Within DFT-PBEsol, amorphous Ni30Al45N25 (melt-quenched) (remark: its elements have begun to separate, so it may depend on the cell's size; not fully relaxed; a learned potential made the glass) is found to have a typical distance from N to the nearest atom of the same element of 2.77 angstrom, a typical N-to-nearest-Ni distance of 3.04 angstrom, a typical N-to-nearest-Al distance of 1.87 angstrom, a typical distance from Ni to the nearest atom of the same element of 2.39 angstrom, a typical Ni-to-nearest-Al distance of 2.36 angstrom and a typical distance from Al to the nearest atom of the same element of 2.70 angstrom.